Computed values

C-type yttrium oxide, Si–vacancy complex (SiY–VY), charge -1, spin 1/2, on the Y site with 6 O at a mean 2.28 Å and the Y site with 6 O at a mean 2.28 Å, about C1 symmetry, nucleus: Y with 6 O at 2.24 to 2.33 Å, 4.96 Å from the atom with the most spin; r²SCAN on HSE06 geometries (remark: this charge is never the stable one; the isotropic part lacks core polarization); isotropic ⁸⁹Y hyperfine coupling a: -1.38 MHz; axial ⁸⁹Y hyperfine coupling b (A∥ = a + 2b): -0.58 MHz